Calculations on the substitutional Mn-F pair (both on Cu sites) in copper (Cu) [Fm-3m] (108-site supercell, 4.00 Å apart, on lattice sites 3.57 Å apart, sharing no host neighbours) with r2SCAN yield a magnetic moment of Mn of 3.91 μB and a magnetic moment of F of 0.00 μB.